Computed values

crystal	symmetry	system	functional	remark	result
(101) Sc4N3 surface	C2/m, #12	-	the study of adsorption in HSE06+D4 (starting from r2SCAN's structures)	-	adsorption energy of H by HSE06+D4 -0.81 eV
(10-10) RbMo3Se3 surface	P63/m, #176	-	the study of adsorption in HSE06+D4 (starting from r2SCAN's structures)	at this coverage	adsorption energy of H by HSE06+D4 0.98 eV; adsorption energy of OH by HSE06+D4 0.65 eV; adsorption energy of H less that of OH by HSE06+D4 0.33 eV
(010) BaPtAs2 surface	Cmcm, #63	-	the study of adsorption in HSE06+D4 (starting from r2SCAN's structures)	-	adsorption energy of H by HSE06+D4 -0.65 eV; adsorption energy of S by HSE06+D4 -1.90 eV; adsorption energy of H less that of S by HSE06+D4 1.26 eV
AgHg2AlS4	I-42m	(110) surface, slab: large	the study of adsorption in HSE06+D4 (starting from r2SCAN's structures)	-	adsorption energy of H by HSE06+D4 0.34 eV
(001) CaLaIr4Ga4 surface	P4/mmm, #123	-	the study of adsorption in HSE06+D4 (starting from r2SCAN's structures)	-	adsorption energy of H by HSE06+D4 -0.35 eV; adsorption energy of S by HSE06+D4 -1.45 eV; adsorption energy of H less that of S by HSE06+D4 1.09 eV
(012) NiPt3Si4 surface	P21/m, #11	-	the study of adsorption in HSE06+D4 (starting from r2SCAN's structures)	-	adsorption energy of H by HSE06+D4 -0.93 eV; adsorption energy of CH3 by HSE06+D4 -0.81 eV; adsorption energy of H less that of CH3 by HSE06+D4 -0.12 eV
(001) Y5Cu2Bi surface	I4/mcm, #140	-	the study of adsorption in HSE06+D4 (starting from r2SCAN's structures)	-	adsorption energy of H by HSE06+D4 -1.12 eV; adsorption energy of CH3 by HSE06+D4 -0.22 eV; adsorption energy of H less that of CH3 by HSE06+D4 -0.90 eV
(010) ZrRhCu2 surface	Pmmn, #59	-	the study of adsorption in HSE06+D4 (starting from r2SCAN's structures)	-	adsorption energy of H by HSE06+D4 -0.819 eV
(001) RbNbO3 surface	C2/m, #12	slab: large	the study of adsorption in HSE06+D4 (starting from r2SCAN's structures)	at this coverage	adsorption energy of H by HSE06+D4 0.74 eV
(112) La2Ni4GeSb3 surface	P-4m2, #115	-	the study of adsorption in HSE06+D4 (starting from r2SCAN's structures)	-	adsorption energy of H by HSE06+D4 -0.43 eV; adsorption energy of CO by HSE06+D4 -1.86 eV; adsorption energy of H less that of CO by HSE06+D4 1.42 eV
(10-10) Ti6Al2C surface	P-3m1, #164	-	the study of adsorption in HSE06+D4 (starting from r2SCAN's structures)	-	adsorption energy of H by HSE06+D4 -1.38 eV
(10-14) Sc2NS surface	R-3m, #166	-	the study of adsorption in HSE06+D4 (starting from r2SCAN's structures)	-	adsorption energy of H by HSE06+D4 -0.25 eV; adsorption energy of Cl by HSE06+D4 -2.37 eV; adsorption energy of H less that of Cl by HSE06+D4 2.12 eV
(001) AgPbCuTe3 surface	P21/m, #11	-	the study of adsorption in HSE06+D4 (starting from r2SCAN+rVV10's structures)	at this coverage	adsorption energy of H by HSE06+D4 0.42 eV; adsorption energy of H less that of CO by HSE06+D4 0.63 eV
(001) KRh2As2 surface	I4/mmm, #139	-	the study of adsorption in HSE06+D4 (starting from r2SCAN's structures)	-	adsorption energy of H by HSE06+D4 0.57 eV; adsorption energy of CO by HSE06+D4 -0.52 eV; adsorption energy of H less that of CO by HSE06+D4 1.09 eV
AgCd2AlTe4	I-42m	(102) surface	the study of adsorption in HSE06+D4 (starting from r2SCAN+rVV10's structures)	at this coverage	adsorption energy of H by HSE06+D4 0.79 eV
(001) TaMoN surface	P4/nmm, #129	-	the study of adsorption in HSE06+D4 (starting from r2SCAN's structures)	-	adsorption energy of H by HSE06+D4 -0.48 eV